Simulation summary

formula  case  method  remark  result
normal-density amorphous SiO<sub>2</sub> generated by bond switching  one NH3 molecule, at one cell's bottleneck, in a ring of 7 Si and 7 O atoms, centred 2.33 Å from the nearest atom of the undisturbed glass, closest contact H to O 1.99 Å  PBE0-D3(BJ) on r²SCAN+rVV10 geometries  not checked against measurements; the glass is a bond-switching model  permeation energy barrier ΔE<sub>perm</sub> (top of the easiest pathway through the glass, with the free gas as zero) 0.55 eV; diffusion activation energy E<sub>D</sub> (maximum along the most favourable pathway through the glass, measured from the most stable site) 1.40 eV
TiO<sub>2</sub> glass  one He atom, at one cell's bottleneck, in a ring of 4 Ti and 4 O atoms, centred 1.87 Å from the nearest atom of the undisturbed glass, closest contact He to O 2.00 Å  PBE0-D3(BJ) on r²SCAN+rVV10 geometries  not checked against measurements; a learned potential made the glass  permeation energy barrier ΔE<sub>perm</sub> (top of the easiest pathway through the glass, with the free gas as zero) 1.30 eV; diffusion activation energy E<sub>D</sub> (maximum along the most favourable pathway through the glass, measured from the most stable site) 1.16 eV
porous organosilicate glass (SiCOH) with two methyl groups to three Si (modelled as Si27C18O45H54)  one He atom, at one cell's bottleneck, centred 2.95 Å from the nearest atom of the undisturbed glass, closest contact He to H 2.96 Å  rev-vdW-DF2 on r²SCAN+rVV10 geometries  not checked against measurements; the glass is a bond-switching model  permeation energy barrier ΔE<sub>perm</sub> (top of the easiest pathway through the glass, with the free gas as zero) -0.03 eV; diffusion activation energy E<sub>D</sub> (maximum along the most favourable pathway through the glass, measured from the most stable site) 0.01 eV
a-SiCN:H with 39 at.% H (modeled as Si<sub>36</sub>N<sub>22</sub>C<sub>28</sub>H<sub>54</sub>)  one NH3 molecule, at one cell's bottleneck, centred 1.84 Å from the nearest atom of the undisturbed glass, closest contact H to H 1.97 Å  rev-vdW-DF2 on r²SCAN+rVV10 geometries  not checked against measurements; the glass is a bond-switching model  permeation energy barrier ΔE<sub>perm</sub> (top of the easiest pathway through the glass, with the free gas as zero) 0.03 eV; diffusion activation energy E<sub>D</sub> (maximum along the most favourable pathway through the glass, measured from the most stable site) 0.48 eV
amorphous Al2SiO5  one He atom, at one cell's bottleneck, in a ring of 4 Al, 2 Si and 6 O atoms, centred 1.73 Å from the nearest atom of the undisturbed glass, closest contact He to O 2.11 Å  PBE0-D3(BJ) on r²SCAN+rVV10 geometries  not checked against measurements; a learned potential made the glass  permeation energy barrier ΔE<sub>perm</sub> (top of the easiest pathway through the glass, with the free gas as zero) 0.92 eV; diffusion activation energy E<sub>D</sub> (maximum along the most favourable pathway through the glass, measured from the most stable site) 0.93 eV
amorphous SiO<sub>2</sub> network averaging 1/6 OH group per Si atom (model stoichiometry Si<sub>36</sub>O<sub>75</sub>H<sub>6</sub>)  one Xe atom, at one cell's bottleneck, in a ring of 10 Si and 10 O atoms, centred 2.01 Å from the nearest atom of the undisturbed glass, closest contact Xe to O 2.88 Å  rev-vdW-DF2 on r²SCAN+rVV10 geometries  not checked against measurements; the glass is a bond-switching model  permeation energy barrier ΔE<sub>perm</sub> (top of the easiest pathway through the glass, with the free gas as zero) 1.85 eV; diffusion activation energy E<sub>D</sub> (maximum along the most favourable pathway through the glass, measured from the most stable site) 2.22 eV
Si<sub>4</sub>O<sub>5</sub>N<sub>2</sub> glass  one Ar atom, at one cell's bottleneck, in a ring of 6 Si, 3 N and 3 O atoms, centred 2.01 Å from the nearest atom of the undisturbed glass, closest contact Ar to O 2.62 Å  r²SCAN+rVV10  not checked against measurements; a learned potential made the glass  permeation energy barrier ΔE<sub>perm</sub> (top of the easiest pathway through the glass, with the free gas as zero) 1.71 eV; diffusion activation energy E<sub>D</sub> (maximum along the most favourable pathway through the glass, measured from the most stable site) 1.99 eV; permeation-barrier zero-point correction ΔE<sub>ZPE</sub> 0.03 eV
amorphous Al3O3N  one He atom  r²SCAN on r²SCAN+rVV10 geometries  not checked against measurements; a learned potential made the glass  overall permeation barrier along the optimal minimum-energy path (MEP) through the glass, referenced to the isolated gas species (5-cell median) 1.93 eV; median percolation barrier for diffusion through 5 glass cells, each measured from its deepest site 1.58 eV
HfO<sub>2</sub> glass  one Ne atom  r²SCAN+rVV10  not checked against measurements; a learned potential made the glass; in some cells the gas only turns or shifts at the saddle, or a lower path may be missing  overall permeation barrier along the optimal minimum-energy path (MEP) through the glass, referenced to the isolated gas species (5-cell median) 2.88 eV; median ZPE-corrected permeation barrier over 5 cells, from the free gas to the highest point of the easiest path through the amorphous network 2.93 eV
a-SiC:H (42 at.% H, Si<sub>40</sub>C<sub>44</sub>H<sub>60</sub>)  one Xe atom, at one cell's bottleneck, centred 1.04 Å from the nearest atom of the undisturbed glass, closest contact Xe to H 2.36 Å  r²SCAN on r²SCAN+rVV10 geometries  not checked against measurements; the glass is a bond-switching model; the top is approximate, as no saddle converged  permeation energy barrier ΔE<sub>perm</sub> (top of the easiest pathway through the glass, with the free gas as zero) 4.77 eV; diffusion activation energy E<sub>D</sub> (maximum along the most favourable pathway through the glass, measured from the most stable site) 3.66 eV
amorphous SiOCN with 11 at.% H (Si<sub>40</sub>O<sub>40</sub>N<sub>18</sub>C<sub>10</sub>H<sub>14</sub> model)  one H2O molecule  rev-vdW-DF2 on r²SCAN+rVV10 geometries  not checked against measurements; the glass is a bond-switching model; for the intact gas, which may also react with the glass; in some cells the top is approximate, as no saddle converged  overall permeation barrier along the optimal minimum-energy path (MEP) through the glass, referenced to the isolated gas species (5-cell median) 0.19 eV; median percolation barrier for diffusion through 5 glass cells, each measured from its deepest site 0.92 eV
bridged organosilica glass (SiCOH) with 25% CH<sub>2</sub> and 75% O bridges (simulated as Si<sub>32</sub>C<sub>16</sub>O<sub>48</sub>H<sub>32</sub>)  one NH3 molecule, at one cell's bottleneck, centred 0.84 Å from the nearest atom of the undisturbed glass, closest contact H to H 1.97 Å  rev-vdW-DF2 on r²SCAN+rVV10 geometries  not checked against measurements; the glass is a bond-switching model; what the saddle joins is unconfirmed; a lower path may be missing; the top is approximate, as no saddle converged  permeation energy barrier ΔE<sub>perm</sub> (top of the easiest pathway through the glass, with the free gas as zero) 0.77 eV; diffusion activation energy E<sub>D</sub> (maximum along the most favourable pathway through the glass, measured from the most stable site) 1.25 eV
OSG (SiCOH) with one methyl group per Si atom (modeled as Si<sub>22</sub>C<sub>22</sub>O<sub>33</sub>H<sub>66</sub>)  one Xe atom, at one cell's bottleneck, centred 1.92 Å from the nearest atom of the undisturbed glass, closest contact Xe to H 2.77 Å  rev-vdW-DF2 on r²SCAN+rVV10 geometries  not checked against measurements; the glass is a bond-switching model  permeation energy barrier ΔE<sub>perm</sub> (top of the easiest pathway through the glass, with the free gas as zero) 1.06 eV; diffusion activation energy E<sub>D</sub> (maximum along the most favourable pathway through the glass, measured from the most stable site) 1.17 eV
PSG with a cation fraction P/(P + Si) of 1/9 (model Si<sub>32</sub>P<sub>4</sub>O<sub>74</sub>)  one Kr atom, at one cell's bottleneck, in a ring of 9 Si and 9 O atoms, centred 1.37 Å from the nearest atom of the undisturbed glass, closest contact Kr to O 2.73 Å  r²SCAN+rVV10  not checked against measurements; the glass is a bond-switching model  permeation energy barrier ΔE<sub>perm</sub> (top of the easiest pathway through the glass, with the free gas as zero) 1.50 eV; diffusion activation energy E<sub>D</sub> (maximum along the most favourable pathway through the glass, measured from the most stable site) 1.82 eV; permeation-barrier zero-point correction ΔE<sub>ZPE</sub> 0.02 eV
carbon-doped oxide (SiCOH) with one CH3 for every three Si (amorphous Si<sub>30</sub>C<sub>10</sub>O<sub>55</sub>H<sub>30</sub> model)  one Ne atom, at one cell's bottleneck, in a ring of 11 Si and 11 O atoms, centred 1.74 Å from the nearest atom of the undisturbed glass, closest contact Ne to H 2.16 Å  PBE0-D3(BJ) on r²SCAN+rVV10 geometries  not checked against measurements; the glass is a bond-switching model  permeation energy barrier ΔE<sub>perm</sub> (top of the easiest pathway through the glass, with the free gas as zero) 0.36 eV; diffusion activation energy E<sub>D</sub> (maximum along the most favourable pathway through the glass, measured from the most stable site) 0.43 eV